We ran GGA-PBEsol on Li₂CdZnP₂ (R3m) (+2% biaxial strain in the (0001) plane) (remark: doubtful) and found that its mean electronic relative permittivity is 10.91 and its long-wavelength refractive index (mean over directions) is 3.303.